{"formula": "hexagonal As2 O6 Sr1", "sg": "P63/mcm", "case": "absolute temperature 300 K", "xc": "r²SCAN", "median mean free path of heat-carrying phonons [nm]": 41, "median group velocity of heat-carrying phonons [km/s]": 3.4, "median relaxation time τ of the heat carriers [ps]": 13}
{"formula": "triclinic Ga2 Mn1 S2 Se2", "sg": "P1", "case": "absolute temperature 600 K", "xc": "r²SCAN", "median mean free path of heat-carrying phonons [nm]": 55, "median group velocity of heat-carrying phonons [km/s]": 2.4, "median relaxation time τ of the heat carriers [ps]": 21}
{"formula": "hexagonal FeInO3", "case": "absolute temperature 600 K", "xc": "r2SCAN+U", "median mean free path of heat-carrying phonons [nm]": 25, "median group velocity of heat-carrying phonons [km/s]": 3.3, "median relaxation time τ of the heat carriers [ps]": 6.4}
{"formula": "trigonal Be2 Mg1 P2", "sg": "P-3m1", "case": "absolute temperature 300 K", "xc": "r²SCAN", "median mean free path of heat-carrying phonons [nm]": 18, "median group velocity of heat-carrying phonons [km/s]": 4.1, "median relaxation time τ of the heat carriers [ps]": 4.5}
{"formula": "tetragonal Hf5 Te4", "sg": "I4/m", "case": "absolute temperature 600 K", "xc": "r²SCAN", "median mean free path of heat-carrying phonons [nm]": 16, "median group velocity of heat-carrying phonons [km/s]": 1.7, "median relaxation time τ of the heat carriers [ps]": 8.5}
{"formula": "orthorhombic ordered CdTe0.75S0.25", "sg": "Pmm2", "case": "absolute temperature 300 K", "xc": "r2SCAN+rVV10", "median mean free path of heat-carrying phonons [nm]": 100, "median group velocity of heat-carrying phonons [km/s]": 1.6, "median relaxation time τ of the heat carriers [ps]": 69}
{"formula": "trirutile-type Al2TeO6", "case": "absolute temperature 600 K", "xc": "r²SCAN", "median mean free path of heat-carrying phonons [nm]": 29, "median group velocity of heat-carrying phonons [km/s]": 4.4, "median relaxation time τ of the heat carriers [ps]": 5.3}
{"formula": "zeta-divanadium pentoxide", "case": "absolute temperature 300 K", "xc": "r²SCAN", "median mean free path of heat-carrying phonons [nm]": 26, "median group velocity of heat-carrying phonons [km/s]": 2.9, "median relaxation time τ of the heat carriers [ps]": 7.4}